When a free-standing (101) film of 8 cation layers cut from polar orthorhombic (Pca21) HfO2 (polar axis c, with 4 H2O taken up on each face per 36 Å² cell) is calculated with r2SCAN+rVV10 (remark: not checked against measurements; it may have no barrier to the lower form; only metastable), the average nearest-neighbour bond length in cation plane 1 starting from the polarisation's positive face is 2.112 Å, the average nearest-neighbour bond length in cation plane 2 starting from the polarisation's positive face is 2.115 Å, the average nearest-neighbour bond length in cation plane 3 starting from the polarisation's positive face is 2.124 Å, the average nearest-neighbour bond length in cation plane 4 starting from the polarisation's positive face is 2.116 Å, the average nearest-neighbour bond length in cation plane 5 starting from the polarisation's positive face is 2.121 Å and the average nearest-neighbour bond length in cation plane 6 starting from the polarisation's positive face is 2.117 Å.
We ran r2SCAN+rVV10 on a freestanding (001)-oriented Hf0.5Zr0.5O2 thin film 2 cation layers thick, cut from the ferroelectric orthorhombic Pca2_1 phase (polar axis c, Hf and Zr in alternate planes, 1×2 cell, with 1 × (O²⁻ added on the positive face and O²⁻ taken off on the negative face) per 53 Å² cell, faces named by its polarization as cut) (remark: not checked against measurements; the film left that phase as it relaxed, and what it became depends on the search) and found that its average nearest-neighbour bond length in cation plane 1 starting from the polarisation's positive face is 2.070 Å and its average nearest-neighbour bond length in cation plane 2 starting from the polarisation's positive face is 2.070 Å.
We ran r2SCAN+rVV10 on a free-standing (011) film of 8 cation layers cut from polar orthorhombic (Pca21) ZrO2 (polar axis c, with 1 NH3 taken up on each face per 38 Å² cell) (remark: not checked against measurements; it may have no barrier to the lower form; only metastable) and found that its average nearest-neighbour bond length in cation plane 1 starting from the polarisation's positive face is 2.108 Å, its average nearest-neighbour bond length in cation plane 2 starting from the polarisation's positive face is 2.157 Å, its average nearest-neighbour bond length in cation plane 3 starting from the polarisation's positive face is 2.125 Å, its average nearest-neighbour bond length in cation plane 4 starting from the polarisation's positive face is 2.133 Å, its average nearest-neighbour bond length in cation plane 5 starting from the polarisation's positive face is 2.127 Å and its average nearest-neighbour bond length in cation plane 6 starting from the polarisation's positive face is 2.135 Å.
When a free-standing (0001) film of 6 cation layers cut from wurtzite (P63mc) AlN (2×2 cell, with 2 × (NH2⁻ added on the positive face and H⁺ added on the negative face) per 33 Å² cell) is calculated with r2SCAN+rVV10 (remark: not checked against measurements), the average nearest-neighbour bond length in cation plane 1 starting from the polarisation's positive face is 1.884 Å, the average nearest-neighbour bond length in cation plane 2 starting from the polarisation's positive face is 1.868 Å, the average nearest-neighbour bond length in cation plane 3 starting from the polarisation's positive face is 1.867 Å, the average nearest-neighbour bond length in cation plane 4 starting from the polarisation's positive face is 1.871 Å, the average nearest-neighbour bond length in cation plane 5 starting from the polarisation's positive face is 1.870 Å and the average nearest-neighbour bond length in cation plane 6 starting from the polarisation's positive face is 1.859 Å.